Calculated properties

[PBEsol+DMFT] MnIn4 (space group Im-3m, no. 229): largest local d moment surviving at long times in the paramagnet = 2.001 μ_B, largest instantaneous d-electron local moment = 2.707 μ_B
[r²SCAN] ordered Mg0.5Cd0.5Te0.75S0.25 (space group Pm, no. 6): volumetric mass density = 4.183 g/cm3, average distance from each atom to its closest neighbor = 2.669 Å, length of lattice vector a = 7.960 Å, lattice parameter b = 4.589 Å, c = 8.034 Å, ∠(a, c) of the conventional cell = 111.4 degrees